{"compound": "CsCuTe4", "space_group": "P2_12_12_1", "method": "r²SCAN+rVV10", "share of the positive part of the expansion at 300 K that modes with a negative Grüneisen parameter cancel, by r2SCAN [%]": 0.00}